C11H16N2O6Zn (space group P1), holes by r2SCAN+SOC (remark: The holes are so heavy that they may hop rather than move in bands, which the calculation assumes) => (PF/τ)_max (300 K) 7.1 ×10¹⁰ W/(m K² s), (PF/τ)_max (600 K) 6.6 ×10¹⁰ W/(m K² s), (PF/τ)_max (900 K) 6.5 ×10¹⁰ W/(m K² s)
normal spinel magnesium orthostannate, electron transport by HSE06+SOC => (PF/τ)_max (300 K) 2.3 ×10¹⁰ W/(m K² s), (PF/τ)_max (600 K) 6.4 ×10¹⁰ W/(m K² s), (PF/τ)_max (900 K) 11 ×10¹⁰ W/(m K² s)
magnesium acetylide (MgC2) (space group P42/mnm), holes by r2SCAN+SOC => (PF/τ)_max (300 K) 35 ×10¹⁰ W/(m K² s), (PF/τ)_max (600 K) 77 ×10¹⁰ W/(m K² s), (PF/τ)_max (900 K) 96 ×10¹⁰ W/(m K² s)
Zr2Pd2InSb (space group I-42d), holes by r2SCAN+SOC (remark: The undoped crystal's own electrons and holes change the coefficient by 10 μV/K or more up to 10¹⁹ per cm³ at 600 K and up to 10²⁰ at 900 K, and the second set's often at heavier doping and lower temperature too. Those values, of which some even have their sign reversed, hang on the gap, and on giving electrons and holes the same relaxation time. HSE06 gives these bands a gap of 0.63 eV) => peak thermoelectric power factor per relaxation time at 300 K for a thermopower magnitude of 100 μV/K or more 15 ×10¹⁰ W/(m K² s)